First-principles data

With binary-encounter-Bethe (BEB) theory on G0W0 levels//ωB97X-D3(BJ), we obtain for gaseous AlCl(NH2) (name: amidochloroaluminium) (remark: not checked against measurements) an electron collisional ionisation rate coefficient in a Maxwellian plasma with kT_e = 2 eV of 3.9e-16 m³/s, an electron collisional ionisation rate coefficient in a Maxwellian plasma with kT_e = 3 eV of 2.8e-15 m³/s, an electron collisional ionisation rate coefficient in a Maxwellian plasma with kT_e = 5 eV of 1.6e-14 m³/s and an electron collisional ionisation rate coefficient in a Maxwellian plasma with kT_e = 10 eV of 7.6e-14 m³/s.